Computed values

triclinic C<sub>16</sub>H<sub>8</sub>Fe<sub>3</sub>N<sub>2</sub>O<sub>8</sub>S<sub>2</sub> (P-1) by r2SCAN+rVV10 -> closest N–H contact distance 1.02 Å, closest H–C contact distance 1.08 Å, closest C–O contact distance 1.14 Å, closest N–C contact distance 1.35 Å, closest Fe–C contact distance 1.75 Å, closest Fe–S contact distance 2.24 Å